Calculated properties

We ran TASK on r2SCAN+rVV10 geometries on MoTe2 (2H polytype, P63/mmc) containing 5.4×10²⁰ Ti atoms per cm³ on 4.17% of its Mo lattice sites (layered bulk, q = 0 dopants in a periodic supercell, cell fixed at the host r2SCAN+rVV10 lattice, dopant site mm2, spin-orbit coupling not included) (remark: not checked against measurements; another form is close in energy, and other methods may prefer it) and found that its shift of the valence band edge on doping (aligned at the host's cores) is 0.111 eV, its spectral weight kept by the valence band edge is 67 %, its share of the valence band edge on Ti is 4.8 %, its spin splitting of the valence band edge (minority minus majority) is 0.224 eV, its shift of the conduction band edge on doping (aligned at the host's cores) is 0.029 eV and its spectral weight kept by the conduction band edge is 93 %.

We ran LAK on r2SCAN geometries on C-doped AlP (F-43m, 3.8×10²⁰ cm⁻³, 1.56% of P sites substituted) (periodic dopants in the neutral charge state, lattice vectors of the r2SCAN-relaxed undoped host, spin-orbit effects omitted) (remark: not checked against measurements) and found that its shift of the valence band edge on doping (aligned at the host's cores) is 0.045 eV, its spectral weight kept by the valence band edge is 99 %, its share of the valence band edge on C is 1.7 %, its shift of the conduction band edge on doping (aligned at the host's cores) is 0.034 eV, its spectral weight kept by the conduction band edge is 100 % and its share of the conduction band edge on C is 0.3 %.

When F-substituted anatase TiO2 (I41/amd) ([F] = 4.6×10²⁰ cm⁻³, 0.781% of O sites) (periodic dopants in the neutral charge state, lattice vectors of the r2SCAN-relaxed undoped host, spin-orbit effects omitted) is calculated with r2SCAN (remark: not checked against measurements), the shift of the valence band edge on doping (aligned at the host's cores) is -0.024 eV, the spectral weight kept by the valence band edge is 99 %, the share of the valence band edge on F is 0.0 %, the shift of the conduction band edge on doping (aligned at the host's cores) is 0.015 eV, the spectral weight kept by the conduction band edge is 99 % and the share of the conduction band edge on F is 0.0 %.

We ran TASK on r2SCAN geometries on GaP (F-43m) with Si on 3.12% of the P sites (7.7×10²⁰ cm⁻³) (periodic array of neutral dopants, at the undoped r2SCAN lattice, no spin-orbit coupling) (remark: not checked against measurements) and found that its shift of the valence band edge on doping (aligned at the host's cores) is 0.180 eV, its spectral weight kept by the valence band edge is 90 %, its share of the valence band edge on Si is 5.7 %, its shift of the conduction band edge on doping (aligned at the host's cores) is 0.042 eV, its spectral weight kept by the conduction band edge is 99 % and its share of the conduction band edge on Si is 0.6 %.

We ran LAK on r2SCAN geometries on cubic ZnS (F-43m) doped with Cl on 6.25% of the S sites (1.6×10²¹ cm⁻³) (periodic dopants in the neutral charge state, lattice vectors of the r2SCAN-relaxed undoped host, spin-orbit effects omitted) (remark: not checked against measurements) and found that its shift of the valence band edge on doping (aligned at the host's cores) is -0.111 eV, its spectral weight kept by the valence band edge is 94 %, its share of the valence band edge on Cl is 1.3 %, its shift of the conduction band edge on doping (aligned at the host's cores) is -0.153 eV, its spectral weight kept by the conduction band edge is 98 % and its share of the conduction band edge on Cl is 3.1 %.

When cubic SrTiO3 (Pm-3m) with Zr on 12.5% of the Ti sites (2.1×10²¹ cm⁻³) (periodic array of neutral dopants, at the undoped r2SCAN lattice, no spin-orbit coupling) is calculated with LAK on r2SCAN geometries (remark: not checked against measurements; forms that distort the whole host were lower), the shift of the valence band edge on doping (aligned at the host's cores) is -0.058 eV, the spectral weight kept by the valence band edge is 99 %, the share of the valence band edge on Zr is 0.0 %, the shift of the conduction band edge on doping (aligned at the host's cores) is 0.052 eV, the spectral weight kept by the conduction band edge is 73 % and the share of the conduction band edge on Zr is 0.7 %.

We ran r2SCAN on GaAlAs2 (P-4m2) with Zn on 6.25% of the Ga sites (6.8×10²⁰ cm⁻³) (ordered alloy, periodic array of neutral dopants, at the undoped r2SCAN lattice, no spin-orbit coupling) (remark: not checked against measurements) and found that its shift of the valence band edge on doping (aligned at the host's cores) is 0.082 eV, its spectral weight kept by the valence band edge is 97 %, its share of the valence band edge on Zn is 2.2 %, its shift of the conduction band edge on doping (aligned at the host's cores) is 0.077 eV, its spectral weight kept by the conduction band edge is 94 % and its share of the conduction band edge on Zn is 0.6 %.